Calculated properties

The complex formed by Hf-site Sr and interstitial H in ferroelectric orthorhombic HfO₂ (ground-state structure at each charge state q) was studied in HSE06 hybrid DFT (remark: not checked against measurements), where its (-3/-1) transition level above the valence band equals 4.14 eV, its pressure coefficient of the (-1/-3) transition level relative to the valence band maximum equals 7 meV/GPa and its pressure coefficient of the (-1/-3) transition level relative to the conduction band, as depth below the CBM equals 2 meV/GPa. Within DD-r²SCAN, Ca on Zr's site next to Ti on Zr's site in monoclinic ZrO2 (P21/c) (in its lowest form at each charge) (remark: the pair may not be bound; not checked against measurements) is found to have a (-3/-2) triple acceptor level above the valence band of 4.68 eV, a pressure coefficient of the (-2/-3) transition level relative to the valence band maximum of 21 meV/GPa and a pressure coefficient of the (-2/-3) transition level relative to the conduction band, as depth below the CBM of -19 meV/GPa. The complex formed by As-site O and an Al vacancy in zincblende AlAs (ground-state structure at each charge state q) was studied in DD-r²SCAN (remark: not checked against measurements), where its (-2/-1) double acceptor level above the valence band equals 1.18 eV, its pressure coefficient of the (-1/-2) transition level relative to the valence band maximum equals -7 meV/GPa and its pressure coefficient of the (-1/-2) transition level relative to the conduction band, as depth below the CBM equals -11 meV/GPa. The complex formed by substitutional Be and substitutional Si in C (Fd3̄m) (ground-state structure at each charge state q) was studied in DD-r²SCAN, where its acceptor ionization energy (-1/0) equals 3.95 eV, its pressure coefficient of the (0/-1) transition level relative to the valence band maximum equals 17 meV/GPa and its pressure coefficient of the (0/-1) transition level relative to the conduction band, as depth below the CBM equals -12 meV/GPa. Within DD-RSH-CAM, Hf-site Gd in ordered Hf₀.₅Zr₀.₅O₂ (Cmmm) (remark: a lower state may be missing; the carriers may be the host's own; a charge may not be stable; this method missed its lab check; 4f levels left out) is found to have a (0/+1) donor level above the valence band of 1.08 eV. Within HSE06 hybrid DFT, Se-site Sn in antimonselite (Sb₂Se₃) (Wyckoff position 4c, coordinated by 3 Sb at an average distance of 2.87 Å) (remark: a charge may not be stable; a lower state may be missing) is found to have a (-2/0) transition level above the valence band of 1.17 eV and a (-2/0) transition level below the conduction band of 0.27 eV. Within DD-PBE0 on r²SCAN geometries, an extra Ge atom in hydrogenated amorphous silicon, with 10% H (mean over cells' lowest sites) (remark: not checked against measurements; a learned potential made the glass; charge or spin leaves the guest in some cells; an electronic state is unsure; a charge between them is left out, as it didn't stay on the guest) is found to have a (0/+2) transition level above the valence band of 0.32 eV. Ru on Dy's site in Dy2O3 (Ia-3) (on the 8a site with 6 O neighbours at a mean 2.28 Å) was studied in G0W0@r²SCAN + r²SCAN relaxation energies (remark: less sure for a partly filled d or f shell; the host's gap may be too narrow; not converged with the cell's size; not checked against measurements), where its acceptor ionization energy (-1/0) equals 4.11 eV. Mg-site Sn in ordered Mg₀.₅Zn₀.₅O (Pmc2₁) (alloy with ordered site occupancies) was studied in G0W0@r²SCAN + r²SCAN relaxation energies (remark: a charge may not be stable; the host's gap may be too narrow; not converged with the cell's size; not checked against measurements), where its (0/+1) donor level above the valence band equals 3.43 eV. Within DD-r²SCAN, the complex formed by Ga-site Cu and a Ga antisite on the As site in zincblende GaAs (F4̄3m) (ground-state structure at each charge state q) (remark: the spin is unsure) is found to have an acceptor ionization energy (-1/0) of 0.39 eV, a pressure coefficient of the (0/-1) transition level relative to the valence band maximum of -12 meV/GPa and a pressure coefficient of the (0/-1) transition level relative to the conduction band, as depth below the CBM of 126 meV/GPa. Interstitial Li in Al₇BN₈ (Cm) (alloy with ordered site occupancies) was studied in HSE06 hybrid DFT (remark: a lower state may be missing; the carriers may be the host's own; the host's gap may be too narrow; this method missed its lab check), where its (0/+1) donor level above the valence band equals 3.88 eV and its donor ionization energy (0/+1) equals 1.17 eV. Within r²SCAN with HSE06 band edges, Ba-site Ag in tetragonal TiBaO₃ (remark: the perfect host is probably unstable at 0 K; less sure for a partly filled d or f shell; the host's gap is unsure; this method missed its lab check) is found to have a (-1/+1) transition level above the valence band of 0.93 eV and a (-1/+1) transition level below the conduction band of 2.38 eV. Within r²SCAN with HSE06 band edges, B-site Ca in zincblende BP (remark: not converged with the cell's size; this method missed its lab check) is found to have a (0/+1) donor level above the valence band of 0.92 eV and a donor ionization energy (0/+1) of 1.04 eV. Within DD-RSH-CAM, Cu on Ge's site in zinc-blende GeSi (F-43m) (remark: less sure for a partly filled d or f shell; a charge may not be stable; this method missed its lab check) is found to have a (0/+1) donor level above the valence band of 0.10 eV, a donor ionization energy (0/+1) of 0.91 eV, an acceptor ionization energy (-1/0) of 0.33 eV and a (-1/0) acceptor level below the conduction band of 0.68 eV. Mg-site Ru in ordered Mg₀.₇₅Cd₀.₂₅Te (P4̄3m) (alloy with ordered site occupancies) was studied in r²SCAN+rVV10 with HSE06 band edges (remark: spin-orbit coupling matters here, and is left out; less sure for a partly filled d or f shell; the host's gap may be too narrow), where its (+1/+2) double donor level above the valence band equals 0.51 eV, its (+1/+2) double donor level below the conduction band equals 2.24 eV, its (0/+1) donor level above the valence band equals 0.98 eV, its donor ionization energy (0/+1) equals 1.77 eV, its acceptor ionization energy (-1/0) equals 1.80 eV and its (-1/0) acceptor level below the conduction band equals 0.95 eV. Within r²SCAN with HSE06 band edges, interstitial N in cubic La2O3 (Ia-3) (remark: a lower state may be missing; r2SCAN misplaces the host's 4f levels; the host's gap may be too narrow) is found to have a (+2/+3) triple donor level above the valence band of 0.93 eV, a (+2/+3) triple donor level below the conduction band of 3.99 eV, a (0/+2) transition level above the valence band of 1.88 eV, a (0/+2) transition level below the conduction band of 3.05 eV, an acceptor ionization energy (-1/0) of 2.57 eV and a (-1/0) acceptor level below the conduction band of 2.35 eV. An Y vacancy in bixbyite Y₂O₃ (6-coordinate Y site, mean Y–O bond length 2.28 Å, spin-only moments 2 μB (charge +1) and 1 μB (charge 0)) was studied in HSE06 hybrid DFT, where its (0/+1) donor level above the valence band equals 0.90 eV and its donor ionization energy (0/+1) equals 4.75 eV. Within DD-r²SCAN, Se-site As in zincblende ZnSe (spin magnetic moments of 0 and 1 μB in charge states +1 and 0, respectively) is found to have a (0/+1) donor level above the valence band of 0.24 eV and a donor ionization energy (0/+1) of 2.57 eV. The complex formed by Si-site B and O-site N in α-quartz SiO₂ (P3₂21) (ground-state structure at each charge state q) was studied in r2SCAN meta-GGA (remark: the spin is unsure; its two charges lie on unlike sites or axes; not checked against measurements), where its (0/+1) donor level above the valence band equals 1.46 eV, its pressure coefficient of the (+1/0) transition level relative to the valence band maximum equals 80 meV/GPa and its pressure coefficient of the (+1/0) transition level relative to the conduction band, as depth below the CBM equals 13 meV/GPa. Within r2SCAN meta-GGA, the complex formed by C-site S and a C vacancy in 4H-SiC (ground-state structure at each charge state q) (remark: its two charges lie on unlike sites or axes; not checked against measurements) is found to have a (0/+1) donor level above the valence band of 1.33 eV, a pressure coefficient of the (+1/0) transition level relative to the valence band maximum of 5 meV/GPa and a pressure coefficient of the (+1/0) transition level relative to the conduction band, as depth below the CBM of -3 meV/GPa. Within HSE06 hybrid DFT, Al-site Rh in ordered In₀.₅Al₀.₅P (P4̄m2) (remark: less sure for a partly filled d or f shell) is found to have a (-2/-1) double acceptor level above the valence band of 1.90 eV and a (-2/-1) double acceptor level below the conduction band of 0.37 eV. Interstitial Au in wurtzite BeO was studied in r²SCAN with HSE06 band edges (remark: a lower state may be missing; spin-orbit coupling matters here, and is left out; less sure for a partly filled d or f shell; the carriers may be the host's own; an unsure finite-size correction; the host's gap may be too narrow), where its (+2/+3) triple donor level above the valence band equals 1.01 eV, its (+2/+3) triple donor level below the conduction band equals 8.55 eV, its (+1/+2) double donor level above the valence band equals 1.90 eV and its (+1/+2) double donor level below the conduction band equals 7.66 eV. Ta-site Be in ferroelectric TaLiO₃ was studied in r²SCAN with HSE06 band edges (remark: a charge may not be stable; the host's gap is unsure; the carriers probably lie mostly on the host's atoms), where its (+1/+2) double donor level above the valence band equals 1.72 eV, its (+1/+2) double donor level below the conduction band equals 3.72 eV, its (0/+1) donor level above the valence band equals 1.95 eV and its donor ionization energy (0/+1) equals 3.48 eV. Within r²SCAN with HSE06 band edges, Si-site Ta in zircon-type HfSiO₄ (remark: spin-orbit coupling matters here, and is left out; less sure for a partly filled d or f shell; an unsure finite-size correction; the host's gap may be too narrow; this method missed its lab check) is found to have a (-4/-2) transition level above the valence band of 6.32 eV and a (-4/-2) transition level below the conduction band of 0.92 eV. The complex formed by a N vacancy and interstitial H in beta-Si₃N₄ (3-coordinate N site, mean N–Si bond length 1.74 Å, spin-only moments 0 μB (charge -2) and 1 μB (charge -3)) was studied in DD-r²SCAN, where its (-3/-2) triple acceptor level above the valence band equals 6.23 eV and its (-3/-2) triple acceptor level below the conduction band equals 0.72 eV. The complex formed by substitutional Au and substitutional B in diamond cubic Si (spin magnetic moments of 2 and 3 μB in charge states 0 and -1, respectively) was studied in HSE06 hybrid DFT (remark: the spin is unsure; the pair isn't bound at some charges), where its acceptor ionization energy (-1/0) equals 0.57 eV and its (-1/0) acceptor level below the conduction band equals 0.57 eV. Within dielectric-dependent range-separated hybrid r²SCAN, potassium adatom on free-standing single-layer phosphorene (remark: depends on the cell's size; a charge is only barely stable; such values missed their lab check) is found to have an acceptor ionization energy (-1/0) of 2.01 eV, a (-1/0) acceptor level below the conduction band of 0.14 eV and a position of the 0/-1 defect transition level relative to E_vac of -3.74 eV. an adatom of Cr on free-standing monolayer 1T-PtSe2 was studied in r²SCAN+rVV10 (remark: the same atoms are lower as another defect; such values missed their lab check), where its (0/+1) donor level above the valence band equals 0.70 eV, its donor ionization energy (0/+1) equals 0.88 eV, its position of the +1/0 defect transition level relative to E_vac equals -5.25 eV, its acceptor ionization energy (-1/0) equals 1.38 eV, its (-1/0) acceptor level below the conduction band equals 0.19 eV and its position of the 0/-1 defect transition level relative to E_vac equals -4.57 eV. Within r²SCAN+rVV10 with HSE06 band edges, Mo-site Ba in 2H-MoSe₂ is found to have a (-2/-1) double acceptor level above the valence band of 0.88 eV and a (-2/-1) double acceptor level below the conduction band of 0.51 eV. interstitial O in amorphous Ga-Zn oxide (Ga:Zn = 5:1) (at a site where it rests at charge 0 as a peroxide ion, with O bonded to Ga at 1.92 Å, Ga at 2.02 Å, and O bonded to Zn at 1.99 Å, Ga at 2.05 Å) was studied in r2SCAN meta-GGA (remark: a learned potential made the glass; not checked against measurements, and a related check on crystals missed; one site in one model), where its (-2/0) transition level above the valence band equals 0.60 eV. Within G0W0@r²SCAN + r²SCAN relaxation energies, interstitial Au in cubic BAs (remark: a lower state may be missing; spin-orbit coupling matters here, and is left out; less sure for a partly filled d or f shell; a charge may not be stable; not converged with the cell's size; not checked against measurements) is found to have a (0/+1) donor level above the valence band of 1.47 eV. Zr-site Mo in antiferroelectric ZrPbO₃ was studied in r²SCAN with HSE06 band edges (remark: less sure for a partly filled d or f shell; a charge may not be stable; the host's gap is unsure), where its (0/+1) donor level above the valence band equals 2.55 eV, its donor ionization energy (0/+1) equals 1.30 eV, its acceptor ionization energy (-1/0) equals 2.73 eV, its (-1/0) acceptor level below the conduction band equals 1.12 eV, its (-4/-1) transition level above the valence band equals 3.75 eV and its (-4/-1) transition level below the conduction band equals 0.10 eV.